Formula	Case	Functional	Remark	Result
clean AlN(10-10) surface	ordered monolayer of the phosphonic acid C12H11O3P (R-PO(OH)2 → RPO3H* + H*, R = biphenyl-4-yl, H* on a surface anion), Γ = 3.24 molecules nm⁻², 1/cell	rev-vdW-DF2	this kind of calculation missed its lab check; such changes were mostly too negative; protons moved, so the layer isn't quite the equation's product	work function shift ΔΦ on coating (vacuum-level step, excluding band bending) 1.06 eV
wurtzite GaN	In replacing Ga adjacent to F replacing N, charge +1, spin 1/2, about Cs symmetry, nucleus: Ga with 4 N at 1.93 to 1.95 Å, 3.26 Å from the atom with the most spin, mean of 2 alike	HSE	this charge is never the stable one; the isotropic part lacks core polarization	isotropic hyperfine parameter a(⁶⁹Ga) 32.4 MHz; axial hyperfine coupling constant b of ⁶⁹Ga (with A∥ = a + 2b) 2.13 MHz
Si(100)-(2×1), OH + H on every dimer, non-alternating (all OH on the same side of the dimer row)	reaction O-H* + Sn(NMe2)4 → O-Sn(NMe2)3* + HNMe2 (first ligand exchange), surface cell area 1.18 nm²	rev-vdW-DF2//r²SCAN+rVV10	not checked against measurements	E<sub>ads</sub> of the unreacted molecule (negative = bound) -1.20 eV; reaction energy from separated reactants to separated products -1.25 eV; E<sub>rxn</sub> with the gaseous product still adsorbed, relative to the separated reactants -1.72 eV; energy of desorption of the gaseous product 0.47 eV
gas-phase reaction MnCp(CO)2(NCMe) → MnCp(CO)(NCMe) + CO	NCMe: acetonitrile	a collision-limit estimate on r²SCAN-D4//PBE0-D3(BJ)	not checked against measurements	upper-limit estimate of log10(k<sub>∞</sub> / s⁻¹) at T = 200 °C -2.9; upper-limit estimate of log10(k<sub>∞</sub> / s⁻¹) at T = 300 °C 1.0